DFT results

formula; space group; functional; plasma energy ħω_p [eV]; r.m.s. Fermi speed [×10⁵ m/s]; figure of merit ρ0λ [×10⁻¹⁶ Ω m²]; plasma frequency along the direction where it is lowest [eV]; largest principal plasma frequency [eV]; resistivity–mean free path product along the best axis [×10⁻¹⁶ Ω m²]
LaRu3Si2; P6/mmm; r2SCAN meta-GGA; 2.43; 3.81; 34.2; 1.90; 3.25; 20.4
Gd3Rh2Ag; P4/mmm; r2SCAN meta-GGA; 4.60; 5.44; 13.5; 4.06; 4.86; 11.9
TaRh2Te6; C2/m; r2SCAN+rVV10; 2.98; 4.61; 27.0; 2.36; 3.82; 17.3
LaPt6B2; P6/mmm; r2SCAN meta-GGA; 5.31; 7.94; 14.6; 4.67; 5.60; 14.0